Calculated properties

Task: estimate the r²SCAN+rVV10//rev-vdW-DF2 result for the reaction MoH2Cp2* → MoH2(cyclo[CCHCHCHCH])(Cp)* + H* on Mo(110) precovered with 1.7 (Cp) per nm² (supercell area of 1.75 nm²) (remark: the same calculation in rev-vdW-DF2 missed its lab check on clean surfaces' barriers; the clean surface's value is doubtful).
Answer: transition-state energy relative to that on the clean surface, both referenced to the gas phase 0.44 eV